Computed values

InAl4P2Sb3 [R3m, No. 160], at 4 GPa by r2SCAN -> lattice constant a 4.149 Å, density 4.266 g/cm³, mean distance to the nearest neighbour 2.465 Å, mean distance from the Al site to its 4 nearest neighbours 2.533 Å
zircon-type LuVO4, +1% uniaxial strain along [110] by r2SCAN -> lattice constant a 7.027 Å, lattice constant c 6.210 Å, density 6.282 g/cm³, mean distance to the nearest neighbour 1.796 Å, shortest distance from O to its first shell of neighbours 1.706 Å, longest distance from O to its first shell of neighbours 1.706 Å; vs measured: LuVO4 (zircon-type, I41/amd): density 6.266 g/cm³ (single crystal, 296 K, X-ray density, single-crystal X-ray diffraction); unstrained LuVO4 (zircon, I41/amd): a = 7.026, c = 6.231 Å